Simulation summary

rearranged form of bare monoclinic HfO2(001), then modified (added HCl: 5.7 per nm²), recoil ejection of HfCl2 from the surface, kick along the outward normal to the group HfCl2 as a whole with ligands that it shared with its neighbours, which has 5 Hf-O and 1 Cl-Hf bonds to the surface and whose Hf lies 2.20 Å below the highest atom, 1.06 nm² cell at 0 K, one trajectory after a recoil of 10.75 eV, the departing fragment being the kicked atoms with any ligands that hung on them, less any that have broken away
functional: r2SCAN molecular dynamics
remark: may be off, as the trajectory didn't conserve energy well
upward displacement of the departing fragment at t = 19.3 fs: 0.54 Å
upward displacement of the departing fragment at t = 38.8 fs: 1.01 Å
upward displacement of the departing fragment at t = 62.8 fs: 1.52 Å
upward displacement of the departing fragment at t = 92.03 fs: 2.01 Å
upward displacement of the departing fragment at t = 130.54 fs: 2.50 Å
upward displacement of the departing fragment at t = 196.28 fs: 3.00 Å